formula; symmetry; system; theory; remark; result; experiment
Cs3MgI5 (110) surface; I4/mcm; -; r2SCAN+rVV10; -; surface energy per unit area 0.21 J m⁻²; -
Ga3BSe6; P31m; -; r2SCAN+rVV10; -; net spin moment 0.00 μB/atom; -
Cd2ZnBeTe4; Pc; -; DFT (PBEsol); -; net spin moment 0.00 μB/atom; -
Rb2Mg3Mo6O16; P63/mmc; -; HSE06 hybrid DFT; -; computed bandgap energy 2.78 eV; -
KMgSb; P4/nmm; -; r2SCAN meta-GGA; -; formation energy from the elements -0.75 eV atom⁻¹; -
B14O; R3m; (10-14) surface; r2SCAN meta-GGA; may be polar; surface energy per unit area 1.79 J m⁻²; -
MnSi2; Fddd; -; r2SCAN meta-GGA; -; "D_calc 5.29 g cm⁻³; formation energy with respect to competing phases 125 meV/atom; cohesive energy per atom 4.30 eV atom⁻¹; electronic density of states at the Fermi level N(EF) 0.14 per eV per atom"; MnSi2 (tetragonal): density = 5.24 g/cm³
Tl2TiNb12O33; Cmmm; -; r2SCAN meta-GGA; -; formation energy from the elements -2.79 eV atom⁻¹; -
Ba2HfSiO6; Fm-3m; -; G0W0 with spin-orbit coupling; -; computed bandgap energy 6.27 eV; -
Sr3Mg4ON4; C2/m; -; r2SCAN meta-GGA; -; net spin moment 0.00 μB/atom; -
GdAl35N36; P3m1; -; r2SCAN meta-GGA; -; "G 123 GPa; E 308 GPa"; -
Ba2CBi; Cc; -; r2SCAN meta-GGA; -; formation energy from the elements -0.76 eV atom⁻¹; -
Sc2ZrGe3 (201) surface; Cmcm; -; r2SCAN meta-GGA; -; surface energy per unit area 1.32 J m⁻²; -
PbCdTeO6; P312; -; HSE06 hybrid DFT; -; computed bandgap energy 2.15 eV; -
MnFe6Si (210) surface; Pm-3; -; r2SCAN meta-GGA; -; surface energy per unit area 2.15 J m⁻²; -
Na3Dy4Cu24ZnO32; I23; -; r2SCAN+U; -; "D_calc 6.90 g cm⁻³; formation energy with respect to competing phases 41 meV/atom; electronic density of states at the Fermi level N(EF) 0.11 per eV per atom"; -